## triclinic Ba2Te2SeS [P1], biaxially strained by -1.2% in the (001) plane
DFT (r2SCAN) results
energy relative to the unstrained structure: 1.602 meV atom⁻¹
average of the two in-plane principal stresses (tension taken as positive): -0.598 GPa

## Fr2Ag3Cl5 [C2/m], on the lattice of Fr2Na3Cl5
hybrid DFT (HSE06) results
average nearest-neighbor distance: 2.838 angstrom
mean first-shell distance at the Ag site: 2.861 angstrom